DFT results

## O vacancy with added 2 H near the interface of SiO2 on the polar faces of 4H-SiC (model 3), 0.8 Å into a-SiO2 from interface 1 (a-SiO2 on Si-face (0001) 4H-SiC)
HISS results
remark: one site in one model; one charge is only metastable; the same calculation in HSE06 missed its lab check
transition level above valence band of 4H-SiC (0/-1): 3.95 eV

## C_Si near the 4H-SiC(0001)/Al2O3 interface, site bonded to 3 C + 1 O, 1.0 Å into 4H-SiC from interface 1 on its Si face (0001) against Al2O3
DFT-HSE06 results
remark: one site in one model; a metastable level; includes a wider rearrangement of the stack; not converged with the cell's size; an unsure charge correction; this method missed its lab check
transition level above valence band of 4H-SiC (-1/-2): 1.53 eV
transition level below conduction band of 4H-SiC (-1/-2): 1.60 eV
transition level above valence band of amorphous Al2O3 (-1/-2): 3.13 eV
transition level below conduction band of amorphous Al2O3 (-1/-2): 2.31 eV